formula & case & functional & remark & result \\
\hline
a free-standing (001) film of 6 cation layers cut from monoclinic (P21/c) ZrO2 & 2×1 cell, bare, doped with 1 Hf for Zr per 54 Å² cell, dopants in the middle layers & PBEsol on r2SCAN+rVV10 geometries & not checked against measurements & solution energy (taking up monoclinic HfO2 and giving off monoclinic ZrO2) 0.020 eV per Hf; magnitude of the change in the vacuum-level step ΔE$_{vac}$ due to doping 0.01 eV \\
freestanding (111)-oriented cubic fluorite CeO$_2$ (Fm-3m) film 6 cation layers thick & 1×2 cell, bare, 1 Hf_Ce per 102 Å² cell, dopants in the second cation layer & one-shot HSE06 on r2SCAN+rVV10 orbitals and geometries & not checked against measurements & solution energy (taking up monoclinic HfO2 and giving off fluorite CeO2) 0.761 eV per Hf \\